First-principles data

B-for-Si substitution at the Si-terminated NiSi2(111)/Ta-terminated TaN(0001) (WC-type) CSL interface, A = 0.88 nm² per solute, coincidence lattice of 7:12 surface meshes, azimuthal rotation 10.9°, TaN strained by -1% and -1% by RPBE (remark: not checked against measurements; an idealized interface, with no sites tried inside the TaN) => E_seg,min (from a substitutional site in bulk NiSi2, negative if bound) -1.06 eV
Ru substituting for Ni at the Σ11 (113)[1-10] symmetric tilt grain boundary in fluorite NiSi2, one solute atom per 0.72 nm² by DFT-r2SCAN (remark: not checked against measurements) => E_seg,min (from a substitutional site in bulk NiSi2, negative if bound) -0.10 eV
Cl substituting for Si at the metastable form of the coincidence interface of Si-terminated NiSi2(111) with N-terminated TiN(111), A = 0.88 nm² per solute, coincidence lattice of 7:12 surface meshes, azimuthal rotation 10.9°, TiN strained by -2.8% and -2.8% by RPBE (remark: not checked against measurements; an idealized interface, with no sites tried inside the TiN; the clean interface may be only metastable; the solute relaxes over 1 Å off that site) => E_seg,min (from a substitutional site in bulk NiSi2, negative if bound) -1.65 eV